Calculated properties

crystal	symmetry	method	result
Sr2Pd2Pb	C2/c	r²SCAN	reflectivity for light of wavelength 450 nm 44 %; reflectivity for light of wavelength 550 nm 51 %; reflectivity for light of wavelength 633 nm 54 %; reflectivity for light of wavelength 650 nm 54 %
NiSnF4	C2/c	r2SCAN+U	effective electron mass at 16° to the [101] direction 0.85 m_0; effective electron mass at 8° to the [101̄] direction 1.5 m_0; m_e* along b 1.7 m_0
triclinic Li₃MnO₆Pb	P1, no. 1	r²SCAN	heat of formation -1.64 eV per atom
cubic Ag₄LaMg	F4̄3m, no. 216	r²SCAN	CIE L* 82; redness (a*) 1; CIELAB b* 5; CIELAB chroma 5
hexagonal BiC₂SnZr₄	P6̄m2, no. 187	r²SCAN	DOS(E_F) (with SOC) 0.45 per eV per atom
orthorhombic Co₃Sn₅Y₂	Cmc2₁, no. 36	r²SCAN	cell volume per atom 19.7 Å^3/atom
hexagonal Rh₂Th	P6₃/mmc, no. 194	r²SCAN	Th 6d partial density of states at the Fermi level per eV per Th atom 0.23; Th 5f partial density of states at the Fermi level per eV per Th atom 0.052; Rh 4d partial density of states at the Fermi level per eV per Rh atom 0.11
monoclinic Cs₂F₁₂MgV₃	C2/m, no. 12	HSE06	calculated bandgap energy 0.00 eV
trigonal Ga₂LaRu₂Y	P3̄m1, no. 164	r²SCAN	La 5d electron count per atom (filled states) 2.0; band center ε_5d − E_F of occupied La states -2.18 eV; La 4f electron count per atom (filled states) 0.2; band center ε_4f − E_F of occupied La states -1.36 eV; Y 4d electron count per atom (filled states) 1.9; band center ε_4d − E_F of occupied Y states -2.47 eV
orthorhombic F₅SbTl₂	Cmcm, no. 63	r2SCAN+rVV10	Tl 6s electron count per atom (filled states) 1.9; thallium 6s band centre (filled states only, valence band top at zero) -2.41 eV; Tl 6p electron count per atom (filled states) 0.5; thallium 6p band centre (filled states only, valence band top at zero) -3.75 eV; Sb 5s electron count per atom (filled states) 1.5; antimony 5s band centre (filled states only, valence band top at zero) -5.59 eV
Y3V2N6	I4/mmm	r²SCAN	avg. Bader charge (Y) 2.04 e; avg. Bader charge (V) 1.88 e; avg. Bader charge (N) -1.65 e
ZnInGaSe2S2	C2	r²SCAN	effective mass of electrons 0.21 m_0